{"compound": "rock-salt MgO:(Li,F) with 1 Li_Mg and 1 F_O in 16 formula units", "system": "stress-free I4mm structure, most stable ordering found, pseudocubic frame with a ≤ b ≤ c", "method": "LDA", "remark": "not checked against measurements", "a [Å]": 4.154, "unit-cell dimension b [Å]": 4.163, "c lattice parameter [Å]": 4.163, "cell volume per formula unit [Å^3]": 18.00}
{"compound": "BN", "space_group": "F-43m", "system": "Mn on B's site", "method": "r2SCAN", "remark": "this charge state isn't settled", "Q_Bader(Mn), q = +1 [e]": 1.50, "Q_Bader(Mn), q = 0 [e]": 1.30}